First-principles data

rSCAN run on cubic TeS3 in Im-3m, No. 229, selenium incorporated on the tellurium sublattice (Se_Te), 1 in 8 finished: density of states within about 0.4 eV of the Fermi level = 0.536 states/eV per atom
DFT (PBEsol) run on cubic AcH2 in Fm-3m, No. 225, nitrogen incorporated on the hydrogen sublattice (N_H), 1 in 32 finished: density of states within about 0.4 eV of the Fermi level = 0.294 states/eV per atom